* CrRh$_4$Ga$_3$ (R$\bar{3}$m, No. 166), neutral Rh-on-Ga antisite defect (8-fold site), periodic cell with 32 atoms: vdW-DF2 average DOS within approximately ±0.4 eV of the Fermi level 0.669 states/eV per atom, near-E$_F$ spin polarization 38.38 %, cell spin magnetic moment 12.45 μB, largest local magnetic moment (spin contribution) 2.653 μB